Crystal & Method & Mn-Si distance (new bond in the first product) [Å] & Mn-Si Mayer bond order (new bond in the first product) & Hirshfeld charge on the Mn in the first product [e] & H-C distance (new bond in the second product) [Å] & H-C Mayer bond order (new bond in the second product) \\
\hline
the gas-phase silylation MnCp2 + SiH4 → Mn(SiH3)Cp + CpH & ωB97X-D3(BJ) & 2.50 & 0.94 & 0.34 & 1.11 & 0.92 \\